{"compound": "bare Ru(0001)", "system": "reaction [C6H6N]* + Al(iBu)3 → iBu* + [C6H6N]Al(iBu)2* (Al(iBu)3 = triisobutylaluminium) at a full inhibitor layer of aniline (bound by aniline → C6H6N* + ½ H2; 1.9 per nm²), 1.57 nm² cell", "method": "optB88-vdW//r2SCAN+rVV10", "remark": "not checked against measurements", "reaction energy with the products still adsorbed, referenced to the separated reactants [eV]": -1.34}
{"compound": "clean TiN (100) facet", "system": "reaction SiMe2(C2H4CF3)(NMe2) → C7H15F3NSi* + H* (by C-H scission, on the surface's metal atoms; SiMe2(C2H4CF3)(NMe2) = (dimethylamino)dimethyl(3,3,3-trifluoropropyl)silane), 1.16 nm² cell", "method": "rev-vdW-DF2//r2SCAN+rVV10", "remark": "not checked against measurements", "reaction energy with the products still adsorbed, referenced to the separated reactants [eV]": -0.70}
{"compound": "pristine Pt(111)", "system": "reaction C5H7O2* + H2 → Hacac + H* at a full inhibitor layer of acetylacetone (enol) (bound by Hacac → C5H7O2* + ½ H2; 2.4 per nm²), 1.67 nm² cell", "method": "r2SCAN+rVV10", "remark": "this method missed its lab check on layers' densities and losses", "reaction energy with the products still adsorbed, referenced to the separated reactants [eV]": -0.49, "reaction energy from the separated reactants to the separated products [eV]": 0.66, "energy cost of desorbing the volatile by-product [eV]": 1.15}
{"compound": "bare Mo(110)", "system": "reaction C12H28NSi* → CH2* + C11H26NSi* at a full inhibitor layer of (dimethylamino)dimethyl(octyl)silane (bound by SiMe2(nOct)(NMe2) → SiC12H28N* + ½ H2; 2.6 per nm²), 1.54 nm² cell", "method": "RPBE//r2SCAN+rVV10", "remark": "r2SCAN+rVV10 missed its lab check on layers' densities and losses; the products may lie far above their lowest places", "E_rxn, adsorbed final state [eV]": 0.52}
{"compound": "amorphous HfO2 with 6.7 OH per nm²", "system": "reaction O-H* + Si3H8 → O-SiH2(SiH3)* + SiH4, 1.19 nm² cell", "method": "r2SCAN+rVV10", "remark": "not checked against measurements; one patch of a glass that a learned potential made", "reaction energy with the products still adsorbed, referenced to the separated reactants [eV]": -1.53, "reaction energy from the separated reactants to the separated products [eV]": -1.08, "energy cost of desorbing the volatile by-product [eV]": 0.46}
{"compound": "bare W(110)", "system": "reaction [C4H9S]* + MoO2Br2 → Br* + [C4H9S]MoO2Br* at a full inhibitor layer of butanethiol (bound by BuSH → C4H9S* + ½ H2; 6.1 per nm²), less one molecule per cell,, 1.48 nm² cell", "method": "r2SCAN+rVV10", "remark": "not checked against measurements; the reference layer relaxed to a lower form", "reaction energy with the products still adsorbed, referenced to the separated reactants [eV]": -3.88, "reaction energy from the separated reactants to the separated products [eV]": 0.67}
{"compound": "bare TaN(100) (cubic, distorted)", "system": "reaction Ru(dmbd)(CO)3 → C9H9O3Ru* + H* (by C-H scission, with the H going to the surface's N; Ru(dmbd)(CO)3 = tricarbonyl(2,3-dimethylbutadiene)ruthenium), 1.54 nm² cell", "method": "r2SCAN+rVV10", "remark": "not checked against measurements; a structure isn't fully relaxed; the ideal slab's distortion is peculiar to this cell", "reaction energy with the products still adsorbed, referenced to the separated reactants [eV]": -2.49}
{"compound": "α-cristobalite SiO2(101) with 4.9 Cl per nm²", "system": "reaction Cl* + HfCp(NMe2)3 → NMe2* + Hf(C5H5)Cl(NMe2)2 (HfCp(NMe2)3 = (cyclopentadienyl)tris(dimethylamido)hafnium), 1.63 nm² cell", "method": "rev-vdW-DF2//r2SCAN+rVV10", "remark": "not checked against measurements", "reaction energy with the products still adsorbed, referenced to the separated reactants [eV]": -1.39, "reaction energy from the separated reactants to the separated products [eV]": -1.01, "energy cost of desorbing the volatile by-product [eV]": 0.38}
{"compound": "pristine Co(0001)", "system": "reaction C2H5O* → C2H5* + O* at a full inhibitor layer of ethanol (bound by EtOH → C2H5O* + ½ H2; 5.4 per nm²), 1.47 nm² cell", "method": "optB88-vdW//r2SCAN+rVV10", "remark": "r2SCAN+rVV10 missed its lab check on layers' densities and losses; the products may lie far above their lowest places", "E_rxn, adsorbed final state [eV]": 0.39}
{"compound": "hexagonal La2O3(0001) surface with a hydroxyl density of 10.0 OH/nm²", "system": "reaction O-H* + Ru(tmm)(CO)3 → O-Ru(CO)3(tmm·H)* (Ru(tmm)(CO)3 = tricarbonyl(trimethylenemethane)ruthenium), 1.20 nm² cell", "method": "ωB97M-V//r2SCAN+rVV10", "remark": "not checked against measurements; the slab has a lower form; the surface has many forms, and lower ones may exist", "reaction energy with the products still adsorbed, referenced to the separated reactants [eV]": -0.12}
{"compound": "β-Si3N4(0001) surface terminated with 6.0 OH nm⁻² and 6.0 NH nm⁻²", "system": "reaction N-H* + Ru(C6H6)(chd) → N-Ru(C6H6)(chd·H)* (Ru(C6H6)(chd) = (benzene)(1,3-cyclohexadiene)ruthenium), 1.50 nm² cell", "method": "ωB97M-V//r2SCAN+rVV10", "remark": "not checked against measurements; other bonds change too; the path runs on past a lower product; the slab has a lower form", "reaction energy with the products still adsorbed, referenced to the separated reactants [eV]": 1.97}
{"compound": "disordered RuO2 layer on Ru(0001), with 3.8 OH per nm² (a model of ruthenium's native oxide)", "system": "reaction O-H* + Ta(NMe2)5 → O-Ta(NMe2)4* + HNMe2 (Ta(NMe2)5 = pentakis(dimethylamido)tantalum), 1.57 nm² cell", "method": "r2SCAN+rVV10", "remark": "not checked against measurements; its electronic state is in doubt; one patch of a glass that a learned potential made", "reaction energy from the separated reactants to the separated products [eV]": -2.43, "energy cost of desorbing the volatile by-product [eV]": 0.40}
{"compound": "bare Cu(111)", "system": "reaction [C6H6N]* + CoCp(CO)2 → C5H5* + [C6H6N]Co(CO)2 (CoCp(CO)2 = dicarbonyl(cyclopentadienyl)cobalt) at a full inhibitor layer of aniline (bound by aniline → C6H6N* + ½ H2; 5.4 per nm²), less one molecule per cell,, 1.48 nm² cell", "method": "r2SCAN+rVV10", "remark": "not checked against measurements", "reaction energy from the separated reactants to the separated products [eV]": 1.71}
{"compound": "clean amorphous Al2O3", "system": "reaction HfCl4 → HfCl3* + Cl* at a full inhibitor layer of aniline (bound by aniline → C6H6N* + H*; 2.7 per nm²), 1.11 nm² cell", "method": "r2SCAN+rVV10", "remark": "not checked against measurements; one patch of a glass that a learned potential made; other bonds change too", "reaction energy with the products still adsorbed, referenced to the separated reactants [eV]": -0.31}
{"compound": "native oxide of molybdenum, modeled as amorphous MoO3 with 4.1 OH per nm²", "system": "reaction O-H* + Ru(tmm)(CO)3 → O-Ru(CO)3(tmm·H)* (Ru(tmm)(CO)3 = tricarbonyl(trimethylenemethane)ruthenium) at a full inhibitor layer of aniline (bound by aniline + OH* → C6H6N* + H2O; 2.7 per nm²), 1.46 nm² cell", "method": "r2SCAN+rVV10", "remark": "not checked against measurements; a structure isn't fully relaxed; a surface atom is drawn up, over an unknown barrier; one patch of a glass that a learned potential made", "reaction energy with the products still adsorbed, referenced to the separated reactants [eV]": 0.10}
{"compound": "Si(100)-(2×1), with one OH and one H on each dimer, and every OH on the same side of the row", "system": "reaction Si-H* + Ru(dmbd)(CO)3 → Si-Ru(CO)3(dmbd·H)* (Ru(dmbd)(CO)3 = tricarbonyl(2,3-dimethylbutadiene)ruthenium), 1.18 nm² cell", "method": "r2SCAN+rVV10", "remark": "not checked against measurements", "reaction energy with the products still adsorbed, referenced to the separated reactants [eV]": -0.45}